Simulation summary

Compound & Symmetry & Case & Method & Remark & Result \\
\hline
monoclinic zirconium(IV) oxide & #14 & Si-Nb pair (SiZr–NbZr), charge 0, spin 1/2, about C1 symmetry, nucleus: O with 1 Nb at 2.01 Å and 2 Zr at 2.09 to 2.13 Å, 2.01 Å from the atom with the most spin & r²SCAN on HSE06 geometries & - & quadrupole coupling eQVzz/h of ¹⁷O 2.24 MHz; net spin on the atom (in its Voronoi cell) 0.034 electrons \\
rutile GeO2 & P42/mnm & As on Ge's site next to F on O's site, charge +1, spin 1/2, about Cs symmetry, nucleus: O with 1 As at 1.78 Å and 2 Ge at 1.93 to 1.95 Å, 1.78 Å from the atom with the most spin & r²SCAN on HSE06 geometries & this charge is never the stable one & quadrupole coupling eQVzz/h of ¹⁷O 8.34 MHz; net spin on the atom (in its Voronoi cell) 0.025 electrons \\
monoclinic hafnium(IV) oxide & #14 & vacancy-Nb pair (VO–NbHf), charge -1, spin 1, on the O site with 4 Hf at a mean 2.20 Å, about C1 symmetry, nucleus: O with 3 Hf at 2.14 to 2.17 Å and 1 Nb at 2.24 Å, 2.24 Å from the atom with the most spin & PBEsol on HSE06 geometries & the sign means little, as η is near 1 & quadrupole coupling eQVzz/h of ¹⁷O 0.65 MHz \\
zircon-type ZrSiO₄ & - & P-P pair (PSi–PSi), charge +1, spin 1/2, about Cs symmetry, nucleus: O with 1 Si at 1.61 Å and 2 Zr at 2.18 to 2.21 Å, 2.18 Å from the atom with the most spin & r²SCAN on HSE06 geometries & this charge is never the stable one; the sign means little, as η is near 1 & quadrupole coupling eQVzz/h of ¹⁷O 2.47 MHz \\
rutile TiO2 & P42/mnm & Os on Ti's site, charge +1, spin 3/2, about D2h symmetry, nucleus: O with 3 Ti at 1.95 to 1.96 Å, 4.08 Å from the atom with the most spin, mean of 8 alike & r²SCAN on HSE06 geometries & - & quadrupole coupling eQVzz/h of ¹⁷O 1.32 MHz; net spin on the atom (in its Voronoi cell) 0.003 electrons \\
cubic Y2O3 & Ia-3 & Fe on Y's site, charge -2, spin 3/2, on the Y site with 6 O at a mean 2.28 Å, about C1 symmetry, nucleus: O with 4 Y at 2.22 to 2.29 Å, 3.72 Å from the atom with the most spin & r²SCAN on HSE06 geometries & the sign means little, as η is near 1 & quadrupole coupling eQVzz/h of ¹⁷O 0.96 MHz \\
HfSiO₄ (hafnium(IV) silicate) & #141 & missing Si atom (VSi), charge +2, spin 2, about Cs symmetry, nucleus: O with 1 O at 1.32 Å and 1 Hf at 2.27 Å, 6.44 Å from the atom with the most spin & PBEsol on HSE06 geometries & a lower, rearranged state exists; the state is in doubt; the sign means little, as η is near 1 & quadrupole coupling eQVzz/h of ¹⁷O 12.7 MHz \\
antiferrodistortive strontium titanium trioxide & - & Mn dopant on a Ti site (MnTi), charge -1, spin 2, about C1 symmetry, nucleus: O with 1 Ti at 1.93 Å, 1 Mn at 1.94 Å and 4 Sr at 2.71 to 2.79 Å, 1.94 Å from the atom with the most spin & r²SCAN on HSE06 geometries & some of the distortion may be the host's own & quadrupole coupling eQVzz/h of ¹⁷O -3.03 MHz; net spin on the atom (in its Voronoi cell) 0.019 electrons \\
α-quartz SiO2 & P3221 & Tc on Si's site, charge +1, spin 1, about C2 symmetry, nucleus: O with 2 Si at 1.60 to 1.62 Å, 3.98 Å from the atom with the most spin, mean of 2 alike & r²SCAN on HSE06 geometries & - & quadrupole coupling eQVzz/h of ¹⁷O -5.16 MHz; net spin on the atom (in its Voronoi cell) 0.004 electrons \\
hexagonal lanthanum sesquioxide & #164 & vacancy-Sr pair (VO–SrLa), charge 0, spin 1/2, on the O site with 6 La at a mean 2.73 Å, about Cs symmetry, nucleus: O with 4 La at 2.30 to 2.45 Å, 2.3 Å from the atom with the most spin & r²SCAN on HSE06 geometries & - & quadrupole coupling eQVzz/h of ¹⁷O -0.43 MHz; net spin on the atom (in its Voronoi cell) 0.006 electrons \\
α-Al2O3 & R-3c & Y on Al's site next to a vacancy of O, charge +1, spin 1/2, about C1 symmetry, nucleus: O with 4 Al at 1.85 to 1.99 Å, 1.95 Å from the atom with the most spin & r²SCAN on HSE06 geometries & - & quadrupole coupling eQVzz/h of ¹⁷O 2.65 MHz; net spin on the atom (in its Voronoi cell) 0.043 electrons \\
HfZrO4 & Pc & Al on Hf's site next to Y on Hf's site, polar orthorhombic phase, Hf and Zr in alternate (001) planes, charge -1, spin 1/2, about C1 symmetry, nucleus: O with 1 Al at 1.90 Å, 1 Zr at 2.33 Å and 1 Y at 2.56 Å, with the most spin & r²SCAN on HSE06 geometries & this charge is never the stable one & quadrupole coupling eQVzz/h of ¹⁷O -10.5 MHz; net spin on the atom (in its Voronoi cell) 0.664 electrons \\